Crystal; Space group; Case; Method; Remark; Result
gallium mononitride (GaN); P6₃mc; Sc_Ga at the (101̄0) IDB* inversion domain boundary, charge state 0; PBEsol on r2SCAN geometries; not checked against measurements; segregation energy at the site closest to the fault plane (negative = bound) -0.123 eV
Ru; Fm-3m; Y on Ru's site at the coherent twin boundary on (111); RPBE on r2SCAN geometries; "not checked against measurements; the reference site may not be converged"; "segregation energy at the site closest to the fault plane (negative = bound) 0.511 eV; segregation energy at the lowest-energy site near the fault (negative = bound) -0.121 eV"
ruthenium monoaluminide (RuAl); Pm3̄m; Mg substituting for Ru at the (110) antiphase boundary, 1/2[11̄1] translation, with the structure then moved off ideal parallel to the fault plane; DFT-r2SCAN; not checked against measurements; "segregation energy at the site closest to the fault plane (negative = bound) 0.233 eV; segregation energy at the lowest-energy site near the fault (negative = bound) -0.002 eV"
elemental tantalum (Ta); Im3̄m; Ta-site Pb at the energy barrier top for 1/2[11̄1] shear on (110); DFT-r2SCAN; not checked against measurements; "segregation energy at the site closest to the fault plane (negative = bound) -0.030 eV; change in fault energy per 1% of sites, estimated for a dilute random solid solution 12.1 mJ/m²"
gallium(III) antimonide (GaSb); F4̄3m; Sb substituting for Ga at an intrinsic stacking fault (ISF) on (111), charge state 0; HSE06 on r2SCAN geometries; not checked against measurements; segregation energy at the site closest to the fault plane (negative = bound) -0.204 eV
metallic silver (Ag); Fm3̄m; Ag-site Si at the energy barrier top for 1/6[112̄] shear on (111); DFT-r2SCAN; not checked against measurements; "segregation energy at the site closest to the fault plane (negative = bound) -0.039 eV; change in fault energy per 1% of sites, estimated for a dilute random solid solution -1.7 mJ/m²"
Mo; Im-3m; Pt on Mo's site at the coherent twin boundary on (112); DFT-r2SCAN; not checked against measurements; "segregation energy at the site closest to the fault plane (negative = bound) -0.598 eV; segregation energy at the lowest-energy site near the fault (negative = bound) -0.630 eV"
boron nitride (BN); F4̄3m; Zr substituting for B at an intrinsic stacking fault (ISF) on (111), charge state +1; PBEsol on r2SCAN geometries; not checked against measurements; dopant segregation energy at the site closest to the fault plane, taken from the side of the polar fault with the lower dopant energy, negative values meaning segregation is favored -0.685 eV
gold (Au); Fm3̄m; Au-site Zn at the energy barrier top for 1/6[112̄] shear on (111); RPBE on r2SCAN geometries; not checked against measurements; "segregation energy at the site closest to the fault plane (negative = bound) 0.002 eV; segregation energy at the lowest-energy site near the fault (negative = bound) -0.006 eV"
ZnO; P63mc; interstitial He at the prismatic stacking fault on (11-20), with a shift of 1/2[1-101], charge 0; HSE06 on r2SCAN geometries; not checked against measurements; minimum segregation energy over the fault sites (E_seg < 0 when bound) -0.727 eV
tungsten silicide (WSi₂); I4/mmm; boron on the silicon sublattice at the (110) stacking fault, R = 1/4[11̄1]; DFT-r2SCAN; not checked against measurements; segregation energy at the site closest to the fault plane (negative = bound) -0.229 eV
Cu; Fm-3m; Cr on Cu's site at the coherent twin boundary on (111); DFT-r2SCAN; not checked against measurements; "segregation energy at the site closest to the fault plane (negative = bound) -0.001 eV; segregation energy at the lowest-energy site near the fault (negative = bound) -0.005 eV"
iridium (Ir); Fm3̄m; Ir-site Ru at the energy barrier top for 1/6[112̄] shear on (111); PBEsol on r2SCAN geometries; not checked against measurements; "segregation energy at the site closest to the fault plane (negative = bound) 0.060 eV; segregation energy at the lowest-energy site near the fault (negative = bound) -0.036 eV"
S in place of one Si atom 0.6 Å below the Ni-terminated δ-Ni2Si(100) surface; -; axes b < a < c, S relaxes off the site; r2SCAN+rVV10 on rescaled rev-vdW-DF2 geometries; the same calculation in rev-vdW-DF2 missed its lab check on pure metals; energy of segregation from the corresponding site 3.5 Å deep to this site (negative if favorable) -2.34 eV
Si; Fd-3m; As on Si's site at the coherent twin boundary on (111), charge +1; DFT-r2SCAN; not checked against measurements; segregation energy at the site closest to the fault plane (negative = bound) -0.018 eV
zinc telluride (ZnTe); F4̄3m; Sc substituting for Zn at an intrinsic stacking fault (ISF) on (111), charge state +1; HSE06 on r2SCAN geometries; not checked against measurements; dopant segregation energy at the site closest to the fault plane, taken from the side of the polar fault with the lower dopant energy, negative values meaning segregation is favored -0.048 eV
carborundum (SiC); P6₃mc; interstitial Cu at the (5,3) triple Shockley stacking fault on the (0001) plane, 4H stacking, Zhdanov indices ordered towards the Si face, total charge +1 e; r2SCAN (VASP); "not checked against measurements; uncertain by about 0.01 eV from the potential step across the fault"; energy of segregation from the guest's lower-energy side of the polar fault to its preferred site within or next to the fault (negative when bound) 0.047 eV
gallium monoarsenide (GaAs); F4̄3m; Sb substituting for Ga at the (110) antiphase boundary, after a lateral shift from the ideal structure, charge state 0; HSE06 on r2SCAN geometries (VASP); "not checked against measurements; the reference site may not be converged"; segregation energy at the site closest to the fault plane (negative = bound) -0.588 eV
wolfram (W); Im3̄m; W-site Zn at the energy barrier top for 1/2[11̄1] shear on (110); PBEsol on r2SCAN geometries; "not checked against measurements; the reference site may not be converged"; segregation energy at the site closest to the fault plane (negative = bound) -0.709 eV
platinum (Pt); Fm3̄m; zinc on a platinum site at a coherent twin boundary (CTB) on (111); RPBE on r2SCAN geometries; not checked against measurements; "segregation energy at the site closest to the fault plane (negative = bound) 0.015 eV; segregation energy at the lowest-energy site near the fault (negative = bound) -0.012 eV"
S in place of one Ir atom 0.6 Å below the Si-terminated IrSi(011) surface; -; axes b < a < c, S relaxes off the site; RPBE on rescaled rev-vdW-DF2 geometries; "the same calculation in rev-vdW-DF2 missed its lab check on pure metals; reference state: a whole plane shifted sideways, so it may depend on the slab's size"; energy of segregation from the corresponding site 3.5 Å deep to this site (negative if favorable) -1.77 eV
C in place of one Sc atom 2.6 Å below the Sc-terminated ScSi(010) surface; -; axes c < a < b, C relaxes off the site; BEEF-vdW on rescaled rev-vdW-DF2 geometries; "the same calculation in rev-vdW-DF2 missed its lab check on pure metals; run without spin, though it may be magnetic; metastable, as the impurity lies lower away from the site; reference state: run without spin, though it may be magnetic; reference state: metastable, as the impurity lies lower away from the site"; energy of segregation from the corresponding site 4.8 Å deep to this site (negative if favorable) -0.37 eV
aluminium (Al); Fm3̄m; Mo substituting for Al at an intrinsic stacking fault (ISF) on (111); r2SCAN (VASP); "not checked against measurements; the reference site may not be converged"; "segregation energy at the site closest to the fault plane (negative = bound) -0.033 eV; segregation energy at the lowest-energy site near the fault (negative = bound) -0.064 eV"
InN; P63mc; Sn on In's site at the inversion domain boundary of the type IDB* on (10-10), charge +1; PBEsol on r2SCAN geometries; not checked against measurements; "segregation energy at the site closest to the fault plane (negative = bound) 0.030 eV; segregation energy at the lowest-energy site near the fault (negative = bound) -0.089 eV"
aluminium nitride (AlN); P6₃mc; interstitially incorporated sodium at the prismatic fault with (112̄0) habit plane, R = 1/2[11̄01], q = +1; DFT-r2SCAN; not checked against measurements; minimum segregation energy over the fault sites (E_seg < 0 when bound) -3.188 eV
Ni in place of one Pd atom 2.3 Å below the Pd(111) surface; -; -; RPBE on rescaled rev-vdW-DF2 geometries; "the same calculation in rev-vdW-DF2 missed its lab check on pure metals; magnetic, but relaxed without spin; reference state: magnetic, but relaxed without spin"; energy of segregation from the corresponding site 4.5 Å deep to this site (negative if favorable) -0.03 eV
Ga in place of one Si atom in the top plane of the Co/Si-terminated CoSi(100) surface; -; -; r2SCAN+rVV10 on rescaled rev-vdW-DF2 geometries; "the same calculation in rev-vdW-DF2 missed its lab check on pure metals; the slab may have a lower magnetic state"; energy of segregation from the corresponding site 4.4 Å deep to this site (negative if favorable) -0.37 eV
aluminium antimonide (AlSb); F4̄3m; Be substituting for Al at an intrinsic stacking fault (ISF) on (111), charge state -1; r2SCAN (VASP); "not checked against measurements; uncertain by about 0.005 eV from the potential step across the fault"; "dopant segregation energy at the site closest to the fault plane, taken from the side of the polar fault with the lower dopant energy, negative values meaning segregation is favored 0.040 eV; dopant segregation energy at the most favorable site near the fault, taken from the side of the polar fault with the lower dopant energy, negative values meaning segregation is favored 0.018 eV"
Al3Sc; Pm-3m; Co on Al's site at the coherent twin boundary on (111); RPBE on r2SCAN geometries; "not checked against measurements; this method finds another magnetic state"; segregation energy at the site closest to the fault plane (negative = bound) -0.171 eV
moly disilicide (MoSi₂); I4/mmm; nickel on the molybdenum sublattice at the (110) stacking fault, R = 1/4[11̄1]; DFT-r2SCAN; not checked against measurements; "segregation energy at the site closest to the fault plane (negative = bound) 0.545 eV; segregation energy at the lowest-energy site near the fault (negative = bound) -0.191 eV"
titanium disilicide (TiSi₂); Fddd; tantalum on the titanium sublattice at the (001) stacking fault, shift vector 1/4[110], axes chosen so that b is shortest, a intermediate and c longest; RPBE on r2SCAN geometries; not checked against measurements; segregation energy at the site closest to the fault plane (negative = bound) -0.052 eV
TiN; Fm-3m; Mn on Ti's site at the top of the slip by 1/2[1-10] on (110); PBEsol on r2SCAN geometries; "not checked against measurements; this method finds another magnetic state"; segregation energy at the site closest to the fault plane (negative = bound) -0.778 eV